DFT results

When Zn₃InAlSe₆ (R3) (+3% biaxial strain in the (0001) plane) is calculated with r²SCAN, the me* is 0.16 m0. We ran TASK on Li₅NI₂ (Immm) (on the lattice of Li5NBr2) and found that its me* is 0.39 m0. When Ta₃NbO₁₀ (Cm) (-0.8% biaxial strain in the (001) plane) is calculated with r²SCAN (remark: doubtful), the me* is 0.57 m0. We ran r²SCAN on HgGeO₃ (R3̄c) and found that its me* is 0.13 m0. We ran r2SCAN+D3(BJ) on C₁₆H₁₀HgN₄O₂ (P1̄) and found that its me* is 1.05 m0. We ran GGA-PBEsol on RbTaCl6 (R-3m) and found that its me* is 1.74 m0. We ran GLLB-SC on orthorhombic iron disilicide (-3% biaxial strain in the (010) plane) and found that its me* is 3.18 m0. We ran GGA-PBEsol on C₄H₃FeO₄P (Cc) (remark: doubtful) and found that its me* is 3.41 m0. When LuInSe2 (R-3m) is calculated with GGA-PBEsol, the me* is 0.56 m0. When CsNa4Cl5 (Immm) is calculated with r²SCAN, the me* is 0.43 m0. We ran r²SCAN on SrGeH6 (Fm-3m) and found that its me* is 0.38 m0. We ran r2SCAN+D3(BJ) on As₂Se₃ (arsenic(III) selenide) (C2/m) (at 1.5 GPa) and found that its me* is 0.15 m0. In the lab, As2Se3 (phase not stated) at ambient pressure shows an electron mass of 0.36 m_e. When Sc₂C₃N₆ (R3̄c) (at 5 GPa) is calculated with r²SCAN, the me* is 1.46 m0. We ran rVV10 on C₂H₆Hg (P2₁/c) and found that its me* is 0.88 m0. We ran r2SCAN+D3(BJ) on K₂CuC₂O₆ (Fdd2) (at 3 GPa) (remark: doubtful) and found that its me* is 9.21 m0. When SrLa₂HfO₆ (R3̄) is calculated with r²SCAN, the me* is 0.60 m0.